Simulation summary

At the r2SCAN+rVV10 level, the magnesium mercury vanadium sulfide Mg4Hg11VS16 (space group Fmm2) shows a shear modulus of 13 GPa and a Young's modulus of 37 GPa.
At the PBEsol level, CaZnSiO4·H2O (space group Cc) shows a shear modulus of 45 GPa and a Young's modulus of 117 GPa.
At the r2SCAN+rVV10 level, magnesium selenite (MgSeO3) (space group Pnma) shows a shear modulus of 65 GPa and a Young's modulus of 160 GPa.
At the r²SCAN level, the hafnium tantalum germanide HfTaGe (space group Pnma) shows a shear modulus of 99 GPa and a Young's modulus of 250 GPa.
At the r2SCAN+U level, the magnesium iron chromium oxide MgFeCrO4 (space group Imma) shows a shear modulus of 75 GPa and a Young's modulus of 198 GPa.
At the r²SCAN level, the rubidium rhenium arsenide RbRe3As2 (space group C2/m) shows a shear modulus of 28 GPa and a Young's modulus of 73 GPa.
At the r2SCAN+rVV10 level, Li4MgSb2 (space group R3m) shows a shear modulus of 28 GPa and a Young's modulus of 68 GPa.
At the r²SCAN level, SrHgCd2 (space group Cmcm) shows a shear modulus of 19 GPa and a Young's modulus of 49 GPa.
At the r²SCAN level, the lanthanum palladium antimonide LaPdSb (space group P63/mmc) shows a shear modulus of 33 GPa and a Young's modulus of 88 GPa.
According to r²SCAN, the thulium aluminum silicide Tm2AlSi2 (space group Immm) has a shear modulus of 66 GPa and a Young's modulus of 162 GPa.
At the r²SCAN level, LiNi3Ga (space group Pnma) shows a shear modulus of 50 GPa and a Young's modulus of 135 GPa.
At the r²SCAN level, β-zirconium monosilicide (space group Cmcm) shows a shear modulus of 98 GPa and a Young's modulus of 242 GPa.
According to r²SCAN, Th2SbN2 (space group I4/mmm) has a shear modulus of 38 GPa and a Young's modulus of 97 GPa.
According to r²SCAN, Sc5Sb4Se (space group Immm) has a shear modulus of 45 GPa and a Young's modulus of 111 GPa.
According to r²SCAN, CaHPO4 (space group P1) has a shear modulus of 43 GPa and a Young's modulus of 109 GPa.
At the r²SCAN level, Li3Pd5 (space group Cmmm) shows a shear modulus of 31 GPa and a Young's modulus of 83 GPa.
According to r2SCAN+U, wolframite-type MgWO4 (space group P2/c) has a shear modulus of 70 GPa and a Young's modulus of 182 GPa.
According to r²SCAN, RhRu4FeTi2B2 (space group P4/mbm) has a shear modulus of 133 GPa and a Young's modulus of 341 GPa.
At the r2SCAN+rVV10 level, Li2GeVO5 (space group P4/nmm) shows a shear modulus of 57 GPa and a Young's modulus of 146 GPa.
At the r2SCAN+rVV10 level, the lanthanum tin antimonide La2SnSb (space group Cmcm) shows a shear modulus of 30 GPa and a Young's modulus of 77 GPa.
According to r2SCAN+rVV10, InNi2SbO6 (space group R3) has a shear modulus of 82 GPa and a Young's modulus of 216 GPa.
According to r2SCAN+U, dolomite-type CaSnB2O6 has a shear modulus of 64 GPa and a Young's modulus of 165 GPa.
According to r²SCAN, intermetallic Pd5GaAl2 (space group I4/mmm) has a shear modulus of 48 GPa and a Young's modulus of 132 GPa.
According to r2SCAN+rVV10, Pr2MgSb4 (space group P-4m2) has a shear modulus of 32 GPa and a Young's modulus of 81 GPa.